At the rVV10 level, Fe$_2$Sb$_3$ in R$\bar{3}$c ((0001)-plane biaxial strain: +1.5%) shows a calculated E$_{gap}$ of 0.00 eV. At the GGA-PBEsol level, ZnHgMg$_3$Te$_5$ in R3m shows a calculated E$_{gap}$ of 0.66 eV. At the TASK level, Li$_4$SiGeS$_6$ in P1 shows a calculated E$_{gap}$ of 3.61 eV. According to HSE, CoIr$_8$ in I4/mmm has a calculated E$_{gap}$ of 0.00 eV. At the r²SCAN level, SrCu2O2 in I41/amd shows a calculated E$_{gap}$ of 2.14 eV. Measurements on it find a band gap of 3.3 eV (298 K). According to optB88-vdW, Pb$_7$Ir$_2$Ca in I4/mmm has a calculated E$_{gap}$ of 0.00 eV. According to PBE0, Be$_4$RbAs$_2$P in C2/m has a calculated E$_{gap}$ of 1.29 eV. At the LDA (VWN) level, PtRhFe in I4mm (remark: not the ground state) shows a calculated E$_{gap}$ of 0.00 eV. According to HSE, rhombohedral In5GaAlP7 in R3m (+1.2% biaxial strain in the (0001) plane) has a calculated E$_{gap}$ of 1.37 eV. At the vdW-DF-cx level, ordered ZnS$_{0.25}$Te$_{0.75}$ in P3m1 shows a calculated E$_{gap}$ of 0.65 eV. According to GGA-PBEsol, SnIn$_2$Pd$_4$Ca in R$\bar{3}$m has a calculated E$_{gap}$ of 0.00 eV. At the r2SCAN+SOC level, La3RhTe2 in I4/mmm (on the lattice of La3RhSe2) shows a calculated E$_{gap}$ of 0.00 eV. According to r²SCAN, Mo$_8$W$_2$Nb in C2/m (biaxially strained by -2.4% in the (010) plane, cell otherwise fixed) has a calculated E$_{gap}$ of 0.00 eV. According to HSE, Au$_2$SrGeO$_4$ in I222 has a calculated E$_{gap}$ of 1.13 eV. According to vdW-DF-C09, GaAg$_2$Ba in R$\bar{3}$m has a calculated E$_{gap}$ of 0.00 eV. At the HSE level, La$_2$BaO$_4$ in Cmcm (-0.75% strain applied along the [100] axis) shows a calculated E$_{gap}$ of 3.85 eV.